Simulation summary

1. iron palladium arsenide (Fe$_{3}$PdAs$_{8}$) (space group P2/m): r²SCAN average Bader volume per Fe atom 10.9 Å3, average Bader volume per Pd atom 16.0 Å3, average Bader volume per As atom 18.1 Å3
2. actinium cobalt oxide (Ac$_{3}$CoO$_{6}$) (space group Cmc2$_{1}$): r²SCAN+U average Bader volume per Co atom 10.9 Å3, average Bader volume per Ac atom 22.2 Å3, average Bader volume per O atom 16.1 Å3
3. Ag$_{2}$Sb$_{3}$S$_{6}$ (space group C2/m): r²SCAN average Bader volume per Ag atom 18.2 Å3, average Bader volume per Sb atom 19.5 Å3, average Bader volume per S atom 25.4 Å3
4. Mg-Al compound Mg$_{4}$Al$_{5}$ (space group P6$_{3}$/mmc): r²SCAN average Bader volume per Mg atom 9.3 Å3, average Bader volume per Al atom 30.0 Å3
5. Ta-Nb-Au compound Ta$_{3}$NbAu (space group P$\bar{1}$): r²SCAN average Bader volume per Ta atom 17.1 Å3, average Bader volume per Nb atom 16.0 Å3, average Bader volume per Au atom 21.6 Å3
6. Hf-Sn compound Hf$_{3}$Sn (space group Pm$\bar{3}$m): r²SCAN average Bader volume per Hf atom 19.3 Å3, average Bader volume per Sn atom 28.3 Å3
7. europium indium antimonide (Eu$_{5}$In$_{2}$Sb$_{6}$) (space group Pbam): r²SCAN+rVV10 average Bader volume per Eu atom 22.0 Å3, average Bader volume per In atom 25.5 Å3, average Bader volume per Sb atom 41.5 Å3
8. potassium copper phosphide (K$_{2}$CuP) (space group Cmcm): r²SCAN+rVV10 average Bader volume per K atom 21.8 Å3, average Bader volume per Cu atom 22.8 Å3, average Bader volume per P atom 35.4 Å3
9. Nb-Mn-Al compound NbMnAl$_{2}$ (space group P4/mmm): r²SCAN average Bader volume per Nb atom 17.9 Å3, average Bader volume per Mn atom 15.8 Å3, average Bader volume per Al atom 13.8 Å3
10. Ta-Pd-Zn compound TaPd$_{3}$Zn$_{2}$ (space group P4/mmm): r²SCAN average Bader volume per Ta atom 14.6 Å3, average Bader volume per Pd atom 16.9 Å3, average Bader volume per Zn atom 11.3 Å3
11. Ba-Hf-Au-Ga compound BaHfAu$_{2}$Ga$_{2}$ (space group P$\bar{6}$m2): r²SCAN average Bader volume per Ba atom 28.5 Å3, average Bader volume per Hf atom 14.6 Å3, average Bader volume per Au atom 27.6 Å3, average Bader volume per Ga atom 19.3 Å3
12. sodium indium tungsten fluoride (NaInWF$_{6}$) (space group P$\bar{3}$1c): r²SCAN+U average Bader volume per Na atom 8.4 Å3, average Bader volume per In atom 31.2 Å3, average Bader volume per W atom 11.3 Å3, average Bader volume per F atom 17.5 Å3
13. barium gadolinium platinum oxide (Ba$_{4}$GdPt$_{3}$O$_{12}$) (space group C2/m): r²SCAN average Bader volume per Ba atom 23.6 Å3, average Bader volume per Gd atom 13.6 Å3, average Bader volume per Pt atom 12.3 Å3, average Bader volume per O atom 13.4 Å3
14. indium gallium sulfide (InGaS$_{3}$) (space group P1): r²SCAN+rVV10 average Bader volume per In atom 16.3 Å3, average Bader volume per Ga atom 12.7 Å3, average Bader volume per S atom 28.3 Å3
15. barium titanium fluoride (Ba$_{2}$Ti$_{2}$F$_{11}$) (space group P3$_{2}$21): r²SCAN+U average Bader volume per Ba atom 23.9 Å3, average Bader volume per Ti atom 7.3 Å3, average Bader volume per F atom 14.4 Å3
16. C$_{15}$H$_{14}$CoN$_{2}$O$_{4}$ (space group P$\bar{1}$): r²SCAN+rVV10 average Bader volume per N atom 12.9 Å3, average Bader volume per H atom 6.1 Å3, average Bader volume per Co atom 9.7 Å3, average Bader volume per C atom 9.3 Å3, average Bader volume per O atom 15.6 Å3
17. dimagnesium germanide (space group P$\bar{6}$2m): r²SCAN average Bader volume per Mg atom 7.2 Å3, average Bader volume per Ge atom 45.3 Å3
18. FrLi3Cl4 (space group Cmcm): r²SCAN average Bader volume per Fr atom 39.9 Å3, average Bader volume per Li atom 3.8 Å3, average Bader volume per Cl atom 33.9 Å3
19. Ca3ZnSn2 (space group Pnma): r²SCAN average Bader volume per Ca atom 16.6 Å3, average Bader volume per Zn atom 25.3 Å3, average Bader volume per Sn atom 49.7 Å3
20. K$_{4}$SnSb$_{2}$F$_{14}$ (space group P$\bar{1}$): r²SCAN average Bader volume per K atom 19.0 Å3, average Bader volume per Sn atom 9.3 Å3, average Bader volume per Sb atom 19.8 Å3, average Bader volume per F atom 15.4 Å3
21. sodium barium tantalum oxide (Na$_{2}$BaTa$_{2}$O$_{7}$) (space group I4/mmm): r²SCAN average Bader volume per Na atom 9.3 Å3, average Bader volume per Ba atom 20.3 Å3, average Bader volume per Ta atom 9.1 Å3, average Bader volume per O atom 15.2 Å3
22. Sc$_{2}$PO (space group R$\bar{3}$m): r²SCAN average Bader volume per Sc atom 10.2 Å3, average Bader volume per P atom 24.0 Å3, average Bader volume per O atom 14.2 Å3
23. TaRh2Zn (space group I4/mmm): r²SCAN average Bader volume per Ta atom 12.7 Å3, average Bader volume per Rh atom 17.0 Å3, average Bader volume per Zn atom 11.3 Å3
24. barium cadmium germanide (BaCdGe) (space group P6$_{3}$/mmc): r²SCAN average Bader volume per Ba atom 29.4 Å3, average Bader volume per Cd atom 27.6 Å3, average Bader volume per Ge atom 34.8 Å3
25. La-Pd-Ga compound La$_{6}$PdGa$_{3}$ (space group Pnnm): r²SCAN average Bader volume per La atom 26.4 Å3, average Bader volume per Pd atom 29.2 Å3, average Bader volume per Ga atom 34.5 Å3
26. Sr-Ca-Zn compound Sr$_{5}$CaZn$_{6}$ (space group Cmmm): r²SCAN average Bader volume per Sr atom 21.8 Å3, average Bader volume per Ca atom 16.5 Å3, average Bader volume per Zn atom 35.9 Å3
27. palladium arsenide (Pd$_{13}$As$_{2}$) (space group P$\bar{1}$): r²SCAN average Bader volume per Pd atom 15.4 Å3, average Bader volume per As atom 13.4 Å3
28. C18H12 (space group C2/c): r²SCAN+rVV10 average Bader volume per C atom 10.8 Å3, average Bader volume per H atom 6.4 Å3
29. Tl3Sr2CeSe6 (space group No. 12): r²SCAN+rVV10 average Bader volume per Tl atom 30.0 Å3, average Bader volume per Sr atom 19.5 Å3, average Bader volume per Ce atom 19.7 Å3, average Bader volume per Se atom 35.8 Å3
30. K4ThMo4O16 (space group I41/a): r²SCAN average Bader volume per K atom 19.6 Å3, average Bader volume per Th atom 17.2 Å3, average Bader volume per Mo atom 10.8 Å3, average Bader volume per O atom 17.5 Å3
31. RbSiHSe3 (space group C2/m): r²SCAN+rVV10 average Bader volume per Rb atom 29.3 Å3, average Bader volume per Si atom 8.2 Å3, average Bader volume per H atom 4.7 Å3, average Bader volume per Se atom 36.4 Å3
32. Sc-Mg-Pt compound Sc$_{5}$Mg$_{4}$Pt$_{4}$ (space group I4/m): r²SCAN average Bader volume per Sc atom 12.8 Å3, average Bader volume per Mg atom 7.2 Å3, average Bader volume per Pt atom 39.9 Å3